crystal	symmetry	case	functional	lowest phonon frequency among zone-center optical and cell-doubling modes (dispersion-corrected r2SCAN) [cm^-1]
AgScS2	R3m	element: Ag	r2SCAN+rVV10	14